First-principles data

When a P-on-Ge substitution complexed with a Hf-on-Ge substitution in quartz-type GeO₂ (charge 0, spin 1/2, about C1 symmetry, nucleus: Ge with 3 O at 1.77 to 1.79 Å, with the most spin) is calculated with r²SCAN on HSE06 geometries (remark: this charge is never the stable one), the e²qQ/h of ⁷³Ge is 6.71 MHz and the integrated spin magnetization in the atom's Voronoi volume is 0.507 electrons.

When an interstitial Li atom complexed with a Ge-on-Si substitution in quartz (SiO₂) (space group P3₂21, No. 154) (charge 0, spin 1/2, about C1 symmetry, nucleus: Ge with 4 O at 1.78 to 2.01 Å, part of the defect and with the most spin) is calculated with DD-PBE0 on HSE06 geometries (remark: this charge is never the stable one), the e²qQ/h of ⁷³Ge is -38.3 MHz and the integrated spin magnetization in the atom's Voronoi volume is 0.483 electrons.

When a N vacancy complexed with a Ge-on-Al substitution in wurtzite AlN (space group P6₃mc, No. 186) (charge -1, spin 1/2, about Cs symmetry, nucleus: Ge with 3 N at 1.98 to 2.01 Å, part of the defect, 2.86 Å from the atom with the most spin) is calculated with r²SCAN on HSE06 geometries (remark: this charge is never the stable one), the e²qQ/h of ⁷³Ge is 50.8 MHz and the integrated spin magnetization in the atom's Voronoi volume is 0.091 electrons.

When Ge on La's site in hexagonal La2O3 (space group P-3m1) (charge 0, spin 1/2, about C3v symmetry, nucleus: Ge with 4 O at 1.89 to 1.93 Å, part of the defect and with the most spin) is calculated with r²SCAN on HSE06 geometries (remark: this charge is never the stable one), the e²qQ/h of ⁷³Ge is 22.4 MHz and the integrated spin magnetization in the atom's Voronoi volume is 0.426 electrons.

When a Ge-on-Si substitution complexed with a C-on-Si substitution in beta-Si₃N₄ (charge -1, spin 1/2, about C1 symmetry, nucleus: Ge with 4 N at 1.81 to 1.88 Å, part of the defect, 3.02 Å from the atom with the most spin) is calculated with DFT-HSE06, the e²qQ/h of ⁷³Ge is 17.1 MHz, the η_EFG is 0.81, the integrated spin magnetization in the atom's Voronoi volume is 0.043 electrons, the s-orbital spin population in the atom's PAW sphere is 0.021 electrons, the net p-electron spin within the atom's projector augmented-wave sphere is 0.020 electrons and the d contribution to the site's PAW-sphere spin magnetisation is 0.001 electrons.

When a Mn-on-Ga substitution complexed with a Ge-on-Ga substitution in hexagonal GaN (charge +1, spin 2, about C1 symmetry, nucleus: Ge with 4 N at 1.85 to 1.89 Å, part of the defect, 3.24 Å from the atom with the most spin) is calculated with DD-PBE0 on HSE06 geometries, the e²qQ/h of ⁷³Ge is 9.69 MHz and the integrated spin magnetization in the atom's Voronoi volume is 0.010 electrons.

When Ca on Al's site next to Ge on Al's site in alpha-Al2O3 (space group R-3c) (charge +1, spin 1/2, about C1 symmetry, nucleus: Ge with 6 O at 1.88 to 1.92 Å, part of the defect, 5.3 Å from the atom with the most spin) is calculated with PBEsol on HSE06 geometries, the e²qQ/h of ⁷³Ge is -3.32 MHz and the integrated spin magnetization in the atom's Voronoi volume is 0.000 electrons.